Computed values

Ag2HgGeSOTe2 (P1)
functional: GGA-PBEsol
remark: doubtful: the cell and its end members may not have kept one structure
energy of mixing from Ag2HgGeS2Te2 and Ag2HgGeO2Te2 in the C2 structure: 32.51 meV/atom